DFT results

MACE-MPA-0 (machine-learned potential) gives W2Co2BP (Pmn21, No. 31) a formation energy of -0.45 eV/atom. PET-OMat-S (machine-learned potential) predicts that MnGeCl6 (R3) (remark: doubtful: it includes the strain energy of another functional's geometry) has a formation energy of -1.08 eV/atom. MACE-MPA-0 (machine-learned potential) predicts that ScGaZnO4 (scandium gallium zinc oxide) (R3m, No. 160) has a formation energy of -2.47 eV/atom. optB88-vdW gives ordered NiGe0.5Si0.5 (Pmn21, No. 31) (remark: doubtful: it includes the strain energy of another functional's geometry) a formation energy of -0.30 eV/atom.